Tl3BiSe3 (R3m)
functional: r2SCAN
electron effective mass m*: 0.38 m0

Ga3InS4Te2 (P1, triclinic)
functional: HSE06
electron effective mass m*: 0.25 m0

Lu5TlWO12 (P1)
functional: r²SCAN+D3(BJ)
electron effective mass m*: 1.96 m0

AuRb4HCl2 (P2/m, monoclinic)
functional: mTASK
electron effective mass m*: 0.92 m0

CaAu2GeS4 (I222)
functional: HSE06
electron effective mass m*: 0.33 m0

TiSiO4 (Cmmm)
functional: r2SCAN
electron effective mass m*: 0.92 m0

AlGa2B2P5 (R3m, rhombohedral)
functional: HSE06
electron effective mass m*: 0.36 m0

Nb2CaO6 (C2/m, monoclinic)
functional: HSEsol
electron effective mass m*: 1.13 m0